At the PET-OMat-S (machine-learned potential) level, Zr<sub>2</sub>HgAl (#139) shows a ΔE<sub>f</sub> of -0.30 eV/atom. At the PET-OMat-S (machine-learned potential) level, Rb<sub>3</sub>RhH<sub>6</sub> (#225) shows a volume of 17.0 A^3/atom. At the PET-OMat-S (machine-learned potential) level, CoAu3Sn4 (P-3m1) shows a ΔE<sub>f</sub> of -0.16 eV/atom. At the r2SCAN level, FePd2Ni6 (C2/m) shows a magnetic moment of 0.89 Bohr magnetons per atom.